With HSE06 on r2SCAN geometries, we obtain for substitutionally Cl-doped w-CdS (P6₃mc), Cl_S at 2.78% site fraction of the S sublattice, 5.5×10²⁰ cm⁻³ (periodically arranged neutral impurities, cell dimensions from r2SCAN+rVV10 for the undoped crystal, no spin-orbit interaction) (remark: this method missed its lab check) a Burstein–Moss shift of the undoped host at the same electron concentration in the rigid-band approximation of 1.106 eV, a m*e,opt of the undoped host in the RBA at matched carrier density of 0.358 m₀ and a bare plasma frequency ωp of the pristine host under rigid-band n-type doping to the same carrier density of 1.46 eV.
With HSE, we obtain for oxygen interstitial near the heterointerface of an amorphous HfO2 film on amorphous InGa3Zn2O8 (d = 3.1 Å into a-HfO2 (interface 1), coordination 1 Hf + 2 O for charge +2 and 4 Hf for charge -2, Fermi level at the a-InGa3Zn2O8 valence-band maximum, μ from O2 molecules) (remark: one site in one model; the defect moves or rebonds away from this site; not checked against measurements) a defect formation energy in charge state +1 of -1.02 eV and a defect formation energy in charge state 0 of 0.78 eV.
Calculations on the band of the twist of CH2 bonded to C and O (mixed with the rock of CH3 bonded to C; one mode per cell) at the reacting site after the step O-H* + SiMe3(OEt) → O-SiMe2(OEt)* + CH4 on Q³ α-cristobalite SiO2(101) surface (4.9 SiOH nm⁻²) (lateral cell size 1.6 nm²) with GGA-PBEsol (remark: such values missed their lab check in r2SCAN+rVV10; the product may have lower forms) yield a harmonic frequency of 1257 1/cm.
With r2SCAN on HSE06 geometries, we obtain for a Cl substitutional on C neighboring a vanadium substitutional on Si in 4H-SiC (space group P6_3mc) (4H polytype, charge +1, spin 3/2, on the quasi-cubic site of C and the quasi-cubic site of Si, about Cs symmetry, nucleus: Si with 4 C at 1.85 to 1.93 Å, 2.7 Å from the atom with the most spin, mean of 2 alike) (remark: the isotropic part lacks core polarization) an isotropic ²⁹Si hyperfine parameter A_iso of -12.6 MHz and an anisotropic HF interaction constant b for ²⁹Si (defined by A∥ = a + 2b) of -0.58 MHz.